DFT results

Q: What does optB88-vdW//rev-vdW-DF2 give for the reaction H2* → 2 H* on Ir(211) precovered with 2.2 (MeCp) per nm² (1.82 nm² cell) (remark: the same calculation in rev-vdW-DF2 missed its lab check on clean surfaces' barriers; the barrier may be too high, as the path starts above the reactants' lowest state; the saddle is mainly another motion than the bond's breaking; the clean surface's value is doubtful; the clean surface's cell may differ in width)?
A: The coverage-induced shift of the transition-state energy from its clean-surface value, both relative to the gas phase is 0.22 eV.

Q: What does r2SCAN+rVV10//rev-vdW-DF2 give for the reaction Ru(acac)2(CO)2* + O* → Ru(CH3C(O)CHC(CH2)O)(acac)(CO)2* + OH* on Ru(10-15) precovered with 5.9 O per nm² (1.69 nm² cell, acac: acetylacetonate) (remark: the same calculation in rev-vdW-DF2 missed its lab check on clean surfaces' barriers; the layer rearranges into a higher form than its reference, and a lower one may exist; the search may have missed a lower arrangement of the layer; the clean surface's cell may differ in width)?
A: The coverage-induced shift of the transition-state energy from its clean-surface value, both relative to the gas phase is 2.61 eV.

Task: estimate the RPBE//rev-vdW-DF2 result for the reaction chd* → cyclo[CH2CHCHCHCHCH]* + H* on Mo(110) precovered with 5.3 I per nm² (1.12 nm² cell, chd: 1,3-cyclohexadiene) (remark: the layer rearranges into a higher form than its reference, and a lower one may exist).
Answer: coverage-induced shift of the transition-state energy from its clean-surface value, both relative to the gas phase 2.80 eV

Task: estimate the RPBE//rev-vdW-DF2 result for Rh(CH2CHCH2)3* → Rh(CH2CHCH2)2(CH2CHCH)* + H* on Rh(211) precovered with 7.3 CO/nm² (surface cell area 1.78 nm²) (remark: the barrier may be too high, as the path starts above the reactants' lowest state; it binds differently on the clean surface).
Answer: coverage-induced shift of the transition-state energy from its clean-surface value, both relative to the gas phase 3.96 eV

Q: What does r2SCAN+rVV10//rev-vdW-DF2 give for the reaction Si2H6* + Cl* → SiH3SiH2* + HCl* on Ni/Si-terminated NiSi(111) precovered with 6.9 Cl per nm² (1.16 nm² cell) (remark: the same calculation in rev-vdW-DF2 missed its lab check on clean surfaces' barriers; the surface itself rearranges; it binds differently on the clean surface)?
A: The coverage-induced shift of the transition-state energy from its clean-surface value, both relative to the gas phase is 0.65 eV.